Calculated properties

At the DFT (PBEsol) level, Al incorporated on the Mn sublattice in MnSrSbF (P4/nmm, no. 129) (1-in-8 replacement) (remark: doubtful: the moment doesn't fit the electron count, so bands are partly filled on this k-mesh) shows a calculated occupied-unoccupied gap of 0.000 eV.
At the HSE06@PBE level, the (10-10) surface of wurtzite ZnTe (P63mc) (3.7 Å film) shows an E_vac − E_CBM of 2.78 eV. In the lab, ZnTe (zincblende, F-43m) shows an electron affinity of 3.53 eV.
According to PBE0@PBE, the (0 1 0) face of YF3 (Pnma, no. 62) (slab thickness = 10.4 Å) has an E_vac − E_CBM of 1.13 eV.
According to DFT (PBE), the (1 1 0) face of tetrataenite (FeNi) (slab thickness = 7.1 Å) has an average nearest-neighbour interatomic distance of 2.477 Å, a vertical distance between the film's topmost and bottommost nuclei of 5.320 Å and a minimum interatomic distance of 2.469 Å.
At the MACE-MPA-0 (machine-learned potential) level, the (0 0 1) face of ordered CoGe0.5Si0.5 (P21, no. 4) (slab thickness = 4.5 Å) shows a surface energy of 1.66 J/m².
According to r2SCAN meta-GGA, a neutral vacant O site (next to 6 Mg) in ZnMg2O3 (P-3m1, no. 164) (supercell of 24 atoms) has a calculated largest energy gap near the Fermi level of 1.565 eV and a calculated occupied-unoccupied gap of 1.565 eV.
According to DFT-LDA, the (1 1 0) face of TiCo (Pm-3m, no. 221) (slab thickness = 12.5 Å) (remark: doubtful) has a surface energy of 2.07 J/m².
At the optB88-vdW level, ordered Sn0.5Si0.5O2 (P2, no. 3) shows an effective mass of electrons of 0.58 m0.
At the DFT (PBE) level, marcasite-type RuTe2 (Pnnm) shows a calculated E_gap of 0.39 eV. In the lab, RuTe2 (phase not stated) shows a band gap of 0.25 eV.
At the DFT (PBE) level, vanadium incorporated on the Hf sublattice in WHfLi2O6 (R3, no. 146) (1-in-4 replacement) (remark: doubtful) shows a total spin magnetic moment of the cell of 0.999 Bohr magnetons.
According to r2SCAN meta-GGA, TaVNbTiO8 (Pm, no. 6) (remark: doubtful: the cell and its end members may not have kept one structure) has a mixing enthalpy with respect to Pm TiNb2TaO8 and Pm TiV2TaO8 of -46.39 meV per atom.
At the DFT (PBEsol) level, a (110) film of InP (about 8 Å thick, with N for the outermost P) shows an E_vac − E_CBM of 4.65 eV.
According to PET-OMat-S (machine-learned potential), Ta3WO8 (Cmmm, no. 65) has a volume per atom of 12.2 A^3/atom.
According to PET-MAD-S 1.6 (machine-learned potential), AlGaInP3 (P3m1, no. 156) has a formation energy per atom of -0.51 eV atom⁻¹.
At the DFT (PBEsol) level, the (0 0 1) face of ordered Sn0.5Ge0.5 (Pmma, no. 51) (18.5 Å thick hydrogen-passivated film) shows a distance between the slab's top and bottom atomic planes, not counting H of 16.64 Å and a smallest separation between two non-hydrogen atoms of 2.536 Å.
At the DFT (PBEsol) level, ZrTi3S7O (Cm) shows an O–neighbour distance averaged over the 3 closest atoms of 1.999 Å and a S–neighbour distance averaged over the 3 closest atoms of 2.469 Å.